Computed values

Compound  Symmetry  Case  Theory  Remark  Result  experiment
CdTiO3 (cadmium titanate)  R3c, no. 161  -  r2SCAN+D3(BJ)  -  calculated band gap 3.05 eV  CdTiO3 (phase not stated): band gap = 2.8 eV
TiZr  P2_1/m, no. 11  on the lattice of TiTa  LDA  doubtful  average band velocity magnitude at E_F 2.515 10⁵ m/s  -
GeSi7  P-4m2, no. 115  +4.5% biaxial strain in the (001) plane  HSE06  -  calculated band gap 0.34 eV  -
MnFeIr6Al4  C2/m, no. 12  -  PBEsol  -  net magnetization 0.73 μB/atom  -